SCAN run on CoAlCu2 (P4mm), in the CoNiCu2 lattice finished: net magnetic moment = 0.28 μB per atom
rev-vdW-DF2 run on SnZnS2 (R3m), -1.2% (0001) biaxial strain finished: energy relative to the unstrained cell = 2.672 meV/atom